Simulation summary

* (100) tetragonal Al2InZn2 surface (I4/mmm), 7.9-Å-thick slab: BEEF-vdW work function 4.47 eV
* (100) tetragonal Zr4Mg5 surface (I4/mmm), 9.8-Å-thick slab: HSE06 work function 3.28 eV
* Au2PdMg4, (0001) film, ≈15-Å-thick layer with the outermost Mg substituted by Ag, indices in the ordered crystal's lattice basis: HSE06 work function 3.89 eV
* AuY5Te4, (001) film, ≈9-Å-thick layer with the outermost Y substituted by Gd, indices in the ordered crystal's lattice basis: r²SCAN work function 2.92 eV
* (100) orthorhombic GaY2Si2 surface (Immm), 4.0-Å-thick slab: r²SCAN work function 3.37 eV
* Nb2ZnAl3 (P63/mmc), (10-10) surface, 4.4 Å film: PBEsol work function 4.43 eV
* (110) tetragonal Mo3Nb2Ti surface (P4/mmm), 6.7-Å-thick slab: BEEF-vdW work function 4.76 eV
* (001) eta-Sn4Au surface (Ccce), 6.5-Å-thick slab: PBEsol work function 4.06 eV
* AgCa2, (10-10) film, approx. thickness 7 Å, Mg instead of the outermost Ca: HSE06 work function 3.11 eV
* PdGdSb, (10-10) film, slab thickness of about 8 Å: PBEsol+U+SOC work function 4.50 eV
* (100) tetragonal NbHf3CN2 surface (I4mm), 11.2-Å-thick slab: PBEsol work function 3.14 eV
* (11-20) rhombohedral ZnRh2Ba surface (R3m), 8.7-Å-thick slab: r2SCAN+SOC work function 3.19 eV
* (001) orthorhombic Ga2Os surface (Fddd), 10.9-Å-thick slab: HSE06 (remark: doubtful: the k-mesh, or the interpolation on it, may be too coarse) work function 4.49 eV
* Sr2SnSb2 (P4/mbm), (100) surface, 16.4 Å film: r²SCAN (remark: doubtful) work function 3.05 eV
* NpCu2Ge2 (I4/mmm), (100) surface, 6.0 Å film: PBEsol work function 4.10 eV
* RuRhAlSi (F-43m), (110) surface, 6.2 Å film: r²SCAN work function 4.84 eV
* monoclinic SnTiZr2Te8 (P2/m), sheet, 1L nanosheet: TM work function 5.13 eV
* (100) orthorhombic AlCo3Mn2 surface (Cmmm), 7.9-Å-thick slab: LDA work function 4.85 eV
* NiCo2TaSi5, (11-20) film, ~8 Å thick, indexed on the ordered crystal's axes: PBEsol work function 4.79 eV
* (001) monoclinic Ta2Hf2C3 surface (C2/m), 10.6-Å-thick slab: r²SCAN work function 3.91 eV
* Zn3In, (001) film, about 8 Å thick, with Pb for the outermost In: r²SCAN work function 4.19 eV
* (11-20) hexagonal VTa3N4 surface (P-6m2), 5.8-Å-thick slab: r2SCAN+D3(BJ) work function 4.29 eV
* (110) tetragonal PdTa surface (P4/nmm), 4.6-Å-thick slab: PBEsol work function 4.43 eV
* (11-20) CrSi2-type tantalum digermanide surface, 9.1-Å-thick slab: HSE06 work function 4.14 eV
* BaAuO2 (P63/mmc), (11-20) surface, 6.3 Å film: r²SCAN work function 4.51 eV
* (001) orthorhombic NiRu4 surface (Immm), 19.6-Å-thick slab: HISS work function 4.37 eV
* Sn6Au2Pd, (100) film, ≈10-Å-thick layer with the outermost Sn substituted by Ge, indices in the ordered crystal's lattice basis: HSE06 work function 4.59 eV
* (11-20) trigonal BaSbAs surface (P3m1), 14.4-Å-thick slab: r2SCAN+SOC work function 3.52 eV
* (110) orthorhombic RhLaCa2 surface (Cmcm), 11.2-Å-thick slab: vdW-DF3-opt1 work function 3.04 eV
* Ga2AsSb (P21), (100) surface, 3.8 Å film: PBEsol (remark: doubtful) work function 4.10 eV
* (100) tetragonal Pd2Pt2Ca2P3 surface (I-4m2), 8.2-Å-thick slab: r²SCAN work function 4.23 eV
* europium orthovanadate (EuVO4), (001) film, approx. thickness 11 Å, Se instead of the outermost O: HSE06 (remark: doubtful: the run may have ended in a false, metastable or unconverged electronic or spin state) work function 5.03 eV